{"compound": "La2Ir4CoAs3", "space_group": "#115", "system": "neutral V_Ir (site 1 of 3), 30-atom supercell, referenced to the pure elements", "method": "r2SCAN+rVV10", "remark": "doubtful: it includes the strain energy of another functional's geometry", "formation energy [eV]": 0.5}